We ran PBEsol on A15 GaV₃ (Pm-3n, cubic) and found that its lowest optical phonon frequency at Γ (imaginary shown as negative) is 104.9 cm-1.